AgCu2PS4 (I-42m) by PBEsol → CBM effective mass 0.20 m₀
Ag2ClI (P3m1) by PBEsol → CBM effective mass 0.20 m₀